DFT results

At the Boltzmann transport at a constant relaxation time (r²SCAN's bands fitted to HSE06's, with spin-orbit coupling) level, CdBe2Se3 (Fdd2) (temperature: 900, bands: hse06, doping: 20) shows a S (p-type, 10²⁰ cm⁻³, 900 K, constant τ) of 268 uV/K, an inertial (conductivity) effective mass at 900 K with 10²⁰ holes/cm³ of 1.05 m_e, a complexity factor (p-type, 10²⁰ carriers/cm³, 900 K) of 1.3, a maximum p-type power factor at 900 K (τ = 10 fs) of 26.4 μW/(cm K²), a doping-optimized p-type power factor along the most favorable axis at 900 K for a 10 fs scattering time of 35.4 μW/(cm K²) and a p-type power factor anisotropy at 900 K (best-axis peak over worst-axis value at the same doping) of 2.7.
According to Boltzmann transport at a constant relaxation time (r²SCAN's bands fitted to HSE06's, with spin-orbit coupling), orthorhombic distrontium silicide (temperature: 900, bands: hse06, doping: 20) has a S (p-type, 10²⁰ cm⁻³, 900 K, constant τ) of 321 uV/K, an inertial (conductivity) effective mass at 900 K with 10²⁰ holes/cm³ of 1.63 m_e, a complexity factor (p-type, 10²⁰ carriers/cm³, 900 K) of 1.2, a maximum p-type power factor at 900 K (τ = 10 fs) of 28.7 μW/(cm K²), a doping-optimized p-type power factor along the most favorable axis at 900 K for a 10 fs scattering time of 47.2 μW/(cm K²) and a p-type power factor anisotropy at 900 K (best-axis peak over worst-axis value at the same doping) of 2.9.
According to Boltzmann transport at a constant relaxation time (r²SCAN's bands fitted to HSE06's, with spin-orbit coupling), MgZn2Te3 (Imm2) (temperature: 900, bands: hse06, doping: 20) has a S (p-type, 10²⁰ cm⁻³, 900 K, constant τ) of 245 uV/K, an inertial (conductivity) effective mass at 900 K with 10²⁰ holes/cm³ of 0.67 m_e, a complexity factor (p-type, 10²⁰ carriers/cm³, 900 K) of 1.8, a maximum p-type power factor at 900 K (τ = 10 fs) of 33.5 μW/(cm K²), a doping-optimized p-type power factor along the most favorable axis at 900 K for a 10 fs scattering time of 35.6 μW/(cm K²) and a p-type power factor anisotropy at 900 K (best-axis peak over worst-axis value at the same doping) of 1.1.
According to Boltzmann transport at a constant relaxation time (r²SCAN's bands fitted to HSE06's, with spin-orbit coupling), alpha-GeSe (Pnma) (temperature: 900, bands: hse06, doping: 20) has a S (p-type, 10²⁰ cm⁻³, 900 K, constant τ) of 300 uV/K, an inertial (conductivity) effective mass at 900 K with 10²⁰ holes/cm³ of 0.90 m_e, a complexity factor (p-type, 10²⁰ carriers/cm³, 900 K) of 2.3, a maximum p-type power factor at 900 K (τ = 10 fs) of 49.8 μW/(cm K²), a doping-optimized p-type power factor along the most favorable axis at 900 K for a 10 fs scattering time of 73.2 μW/(cm K²) and a p-type power factor anisotropy at 900 K (best-axis peak over worst-axis value at the same doping) of 2.1.
According to Boltzmann transport at a constant relaxation time (r²SCAN's bands fitted to HSE06's, with spin-orbit coupling), Ga4SnSb2Te (I-42m) (temperature: 900, bands: hse06, doping: 20) has a S (p-type, 10²⁰ cm⁻³, 900 K, constant τ) of 190 uV/K, an inertial (conductivity) effective mass at 900 K with 10²⁰ holes/cm³ of 0.41 m_e, a complexity factor (p-type, 10²⁰ carriers/cm³, 900 K) of 1.9, a maximum p-type power factor at 900 K (τ = 10 fs) of 33.3 μW/(cm K²), a doping-optimized p-type power factor along the most favorable axis at 900 K for a 10 fs scattering time of 34.6 μW/(cm K²) and a p-type power factor anisotropy at 900 K (best-axis peak over worst-axis value at the same doping) of 1.1.